DFT results

Li$_4$NbO$_{12}$Ta$_3$ (space group R3, No. 146) by DFT-r2SCAN → ρ 6.75 g/cm³, decomposition energy (negative if stable) 1 meV per atom, cohesive energy of the solid 6.44 eV atom⁻¹